DFT results

| Crystal | Symmetry | Functional | Remark | Energy of mixing from SrHfZn4Sb4 and SrHfCd4Sb4 in the P2/m structure [meV/atom] |
|---|---|---|---|---|
| SrHfZn3CdSb4 | Pm | PBEsol | doubtful: the cell and its end members may not have kept one structure | 3.003 |